[DD-PBE0 on HSE06 geometries] rutile titanium(IV) oxide, Al_Ti-Va_O pair, charge 0, spin 1/2, about C1 symmetry, nucleus: Ti with 6 O at 1.91 to 2.01 Å, 3.54 Å from the atom with the most spin (remark: not checked against measurements): quadrupole coupling eQVzz/h of ⁴⁷Ti = 14.8 MHz